At the r2SCAN with HSE06 band edges level, Cl at an interstitial site in YAG (Y3Al5O12) (remark: a lower state may be missing; the guest may have taken a host atom's site) shows a zero phonon line (hole capture at charge -1) of 3.35 eV, a relaxation energy (hole capture at charge -1) of 1.89 eV and an emission width at 300 K (hole capture at charge -1) of 0.81 eV. According to PBEsol on r2SCAN geometries, Ni_i in a-SiCN:H ([H] = 21 at.%) (EF = E_CBM − Eg/2) (remark: not checked against measurements; the glass is a bond-switching model; the guest binds to a flaw of the glass in some cells) has a most stable charge state of 0.00 e. At the RPBE ΔSCF on r2SCAN+rVV10 geometries level, an N atom (bonded to 2 C and Hf, and to Al of the surface; one of 2 alike) of intact adsorbed Hf(NEtMe)4 on clean Al(111) (coverage 0.69 × 10¹⁴ cm⁻²) (remark: not checked against measurements) shows a core-level N 1s binding-energy shift (relative to N bonded to 2 C and Hf in gaseous Hf(NEtMe)4, after adding the adsorbate-free surface's work function) of -0.03 eV. At the rev-vdW-DF2//r2SCAN+rVV10 level, the reaction H(g) → H(surface) on Si0.5Ge0.5(100) with the buckled-dimer p(2×2) reconstruction, originally bare, with an adsorbed H density of 4.9 atoms nm⁻² (lateral cell area of 1.23 nm²) (remark: r2SCAN+rVV10 missed its lab check on metals; one random arrangement of the alloy) shows a mean reaction energy (from zero up to this coverage) of -3.08 eV. At the r2SCAN+rVV10 level, one Kr atom in glassy MgAl2O4 (at one cell's bottleneck, in a ring of 4 Al, 2 Mg and 6 O atoms, centred 1.55 Å from the nearest atom of the undisturbed glass, closest contact Kr to Al 2.59 Å) (remark: not checked against measurements; a learned potential made the glass; bonds of the glass change; a lower path may be missing) shows a barrier to permeation (highest point of the easiest path through the glass, relative to the free gas) of 5.22 eV, a barrier to diffusion (highest point of the easiest path through the glass, relative to the lowest site) of 4.24 eV and a zero-point correction to the barrier to permeation of 0.02 eV. At the r2SCAN level, N at an interstitial site in cubic ordered In0.25Al0.75As [P-43m] (ordered phase of the alloy) shows a Bader charge of the N atom (defect charge 0) of -1.99 e, a Bader charge of the N atom (defect charge -1) of -1.99 e and a Bader charge of the N atom (defect charge -3) of -2.31 e. According to r2SCAN-D4//ωB97X-D3(BJ), the pre-reactive complex in the gas-phase reaction of RhCl3 with CH3CH(CH3)OH forming Rh(CH3CH(CH3)O)Cl2 and HCl (spin multiplicity 1) (remark: not checked against measurements; a ground state's spin is unsure) has an enthalpy at 298 K relative to the separated reactants of -111.0 kJ/mol. At the LC-ωPBE-D3(BJ)/SMD//B3LYP-D4 level, Si–Si bond breaking in SiH3–SiH3 by the F⁻ ion in aqueous medium, a molecular cluster model of silicon (associative attack at 1 molar etchant, with 6 more water molecules included explicitly) (remark: this method missed its lab check; in ωB97M-V/SMD it lies below a neighboring minimum, so is no barrier from that side) shows a Gibbs energy of the fourth transition state relative to the separated reactants (H transfer, 25 °C) of 90.6 kJ/mol.